compound & space group & case & theory & remark & ionisation energy by DD-RSH-CAM [eV] & electron affinity by DD-RSH-CAM [eV] \\
\hline
B3 BeTe & - & (110) slab & DD-RSH-CAM, as a correction to r2SCAN & - & 5.79 & 2.85 \\
Sr$_2$SiS$_4$ & P2$_1$/m, No. 11 & (10$\bar{1}$) slab & DD-RSH-CAM, as a correction to r2SCAN & about 0.7 eV more on a face of like energy & 5.52 & 0.73 \\